Computed values

gaseous FeH(CO)4, name: tetracarbonylhydridoiron by ωB97X-D3(BJ) -> largest C-Fe-H angle 172 degrees
gaseous FeH(CO)4⁻, singlet, anion of: tetracarbonylhydridoiron by ωB97X-D3(BJ) -> largest C-Fe-H angle 180 degrees